- MgCd₂SeTe₂ (P3m1), (112̄0) slab, film 9.1 angstroms in thickness: HSE06@PBE computed Eg (direct) 2.236 eV
- AlCuRu₂ (Pmn2₁), (100) slab, film 8.6 angstroms in thickness: GGA-PBE DOS within ~0.2 eV of EF 0.873 states/eV per atom
- CuW (P4/mmm), (110) slab, film 7.5 angstroms in thickness: GGA-PBEsol DOS within ~0.2 eV of EF 0.772 states/eV per atom
- Be2Cd2HgTe5 (Cm), Sb substituting for Te (next to 1 Cd and 3 Hg), 1 in 15: vdW-DF2 (remark: doubtful: the moment doesn't fit the electron count, so bands are partly filled on this k-mesh) net spin magnetization integrated over the cell 0.554 μ_B, largest atomic spin magnetic moment 0.140 μ_B